Simulation summary

A Cl-on-S substitution (Cl_S) (site 2 of 2) in ordered CdS0.5Se0.5 (Pmm2, no. 25) (1-in-6 replacement) was studied in HSE06, where its calculated largest energy gap near the Fermi level equals 1.240 eV and its calculated energy of the lowest unoccupied state relative to the highest occupied state equals 0.000 eV.